the aqueous reaction Cl2 + SiF2(SiH3)2 → SiF2Cl(SiH3) + SiH3Cl, undissociated molecules at 1 mol/L in pure water, no explicit solvent by ωB97M-V/C-PCM//B3LYP-D4 (remark: checked against only a few measurements) → G(products) − G(reactants) at 25 °C -385.2 kJ mol⁻¹
amorphous InGaZnO4, Zn atom (bonded to 5 O; 3.85 Å from the defect) at an O vacancy (charge 0; the missing O was bonded to 3 In and 1 Ga; nearest metals Ga at 1.4 Å, In at 1.9 Å, In at 2.2 Å, In at 2.6 Å and Ga at 3.4 Å) by r2SCAN (remark: not checked against measurements; a learned potential made the glass; with the core hole its sign may differ) → ΔE_B(Zn 1s, initial state) with respect to the pristine-film Zn average 0.23 eV, initial-state Zn 1s core-level binding energy shift relative to the same atom in the defect-free structure -0.02 eV
N_O in amorphous In-Ga-Zn-O (In:Ga:Zn = 1:1:2), mean over 3 sites with 1 In + 1 Ga + 2 Zn around the replaced O by HSE06 (remark: a learned potential made the glass; not checked against measurements, and a related check on crystals missed) → E(-1/+1) - E_VBM 1.22 eV
isolated neutral Te–Ta atom pair, lowest-lying state found, unrestricted orbitals by scalar-relativistic Hartree-Fock (remark: unlike r2SCAN's) → net unpaired electron count at an internuclear distance of 0.4 Å 3, net unpaired electron count at an internuclear distance of 0.5 Å 1, net unpaired electron count at an internuclear distance of 1.3 Å 5, net unpaired electron count at an internuclear distance of 1.8 Å 3, net unpaired electron count at an internuclear distance of 2 Å 3, net unpaired electron count at an internuclear distance of 2.2 Å 3
isolated neutral Al–P atom pair, most stable electronic state found, E = 0 for the dissociated atoms by scalar-relativistic LDA (remark: not checked against measurements) → pair potential V(r) at r = 1.5 Å 4.228 eV, pair potential V(r) at r = 1.6 Å 1.361 eV, pair potential V(r) at r = 1.8 Å -1.647 eV, pair potential V(r) at r = 2 Å -2.708 eV
4H-SiC (P63mc) with Ge on 2.08% of the Si sites (1.0×10²¹ cm⁻³), periodic array of neutral dopants, site beside 4 C (hexagonal), at the undoped r2SCAN lattice, site symmetry 3m, no spin-orbit coupling by HSE06 on r²SCAN geometries (remark: not checked against measurements; another form is close in energy, and other methods may prefer it) → number of delocalized host-band carriers per dopant atom 0.00, calculated E_g between filled and empty bands (doped supercell, sampled k-points) 3.135 eV
O-deficient, Ca-doped monoclinic HfO2 (P21/c), 3.12% of cation sites holding Ca and 1.56% of O sites empty for charge neutrality, stress-free, Hf31CaO63 SQS supercell, one configuration by PBEsol (remark: not checked against measurements) → calculated band gap (counting any defect levels) 3.83 eV
ZrCl4 adsorbed on hydroxylated bixbyite Y2O3(111), with 3.1 bridging OH per nm², coverage 0.52 per nm², reacted: split into ZrCl3 (on O and Y) and Cl (on Y), 1 Zr-Cl bond opened by rev-vdW-DF2//r²SCAN+rVV10 (remark: not checked against measurements; other products may be lower) → energy change on reactive adsorption of the gas-phase molecule (negative if exothermic) -4.68 eV